First-principles data

| crystal | space group | functional | result |
|---|---|---|---|
| Hg2Zn3Se3Te2 | Cm | HSE06 | cell parameter a 14.23 Å; lattice constant b 4.274 Å; lattice constant c 10.48 Å; mass density 6.519 g/cm^3; average nearest-neighbor distance 2.552 Å; lattice angle β of the conventional cell 119.4 deg |
| Mg-Sc-Au compound MgScAu | P-62m, no. 189 | r2SCAN | density of states within about 0.2 eV of the Fermi energy 0.844 states/eV per atom |